DFT results

Formula, System, Theory, Remark, Defect-induced N 1s BE shift without final-state effects (mean of 2 atoms 2.8 Å from the defect center) [eV], "Initial-state O 1s binding energy shift due to the defect, for a single atom 2.8 Å from the defect centre [eV]", "Initial-state O 1s binding energy shift due to the defect, for a single atom 3.0 Å from the defect centre [eV]", "Initial-state Hf 4f binding energy shift due to the defect, for a single atom 3.0 Å from the defect centre [eV]", "Defect-induced N 1s core-level binding energy shift (initial-state approximation, single atom at 3.1 Å from the defect centre, lower-valued of 2 groups there) [eV]", Defect-induced N 1s XPS binding energy shift in the initial-state approximation for the one atom of the higher-valued of 2 types located 3.1 Å from the center of the defect [eV]
TiN(001)/monoclinic HfO2(010)/TiN(001) capacitor with excess oxygen (3.7 atoms/nm²), "H on O's site (2.0 Å into the monoclinic HfO2(010) from the electrode's outer plane; nearest its centre are H at 0.0 Å, Ti at 2.1 Å and Hf at 2.2 Å) in a stack", PBEsol on r2SCAN geometries, atoms' shifts narrowly missed their lab check; one small model of the interface, 0.08, 0.09, 0.09, -0.15, 0.05, 0.20